Simulation summary

compound & space group & system & functional & remark & result \\
\hline
Mg2CdSc3Ta3 & Fmm2 & - & PET-OMat-S (machine-learned potential) & - & formation energy 0.1 eV/atom \\
InAgP$_{2}$Se$_{6}$ & P$\bar{3}$1c, #163 & 2D form, 1 layer & HISS & - & mean electron effective mass 0.25 m_e \\
SnRhRuY & F$\bar{4}$3m, #216 & (1 1 0) surface, 6.9 Å film & r²SCAN & - & surface energy 1.5 J/m2 \\
ordered Ta$_{1.5}$Nb$_{0.5}$O$_{5}$ & Pm, #6 & - & r²SCAN & - & energy of mixing from Ta2O5 and Nb2O5 in the Pbam structure 0.723 meV/atom \\
Ni$_{3}$Pd$_{2}$Co$_{2}$ & Imm2, #44 & (1 1 0) surface, 10.4 Å film & r²SCAN & - & density of states within about 0.2 eV of the Fermi level 0.862 states/eV per atom; spin polarisation near the Fermi level -68.27 %; largest spin moment on one atom 2.174 μB \\
Ag5Cu2 & C2/m & neutral Ag interstitial, 35-atom cell & r²SCAN & - & density of states within about 0.4 eV of the Fermi level 0.271 states/eV per atom \\
Ba2Sr2P2O & I4/mmm & - & SevenNet-l3i5 (machine-learned potential) & - & formation energy -1.6 eV/atom \\
Bi$_{3}$In$_{4}$Au$_{3}$ & P3m1, #156 & (11$\bar{2}$0) surface, 6.7 Å film & PET-MAD-S 1.6 (machine-learned potential) & - & surface energy 0.4 J/m2 \\
IrBaCsH$_{6}$ & F$\bar{4}$3m, #216 & (1 1 0) surface, 5.8 Å film & HSE & - & surface energy 0.2 J/m2 \\
W$_{2}$S$_{5}$O & I4/mmm, #139 & - & GGA-PBEsol & - & volume 23 Å³/atom \\
ordered Ba$_{1.5}$Ca$_{0.5}$Mg & P4/mmm, #123 & (1 0 1) surface, 8.2 Å film & HSE & doubtful: it includes the strain energy of another functional's geometry & surface energy 0.4 J/m2 \\
NbVCo₂Ge₂ & Pm & nickel substitutional on cobalt (Ni_Co) (site 1 of 8), substituted fraction x = 1/16 & MACE-MPA-0+D3(BJ) (machine-learned potential) & - & substitution energy 0.3 eV \\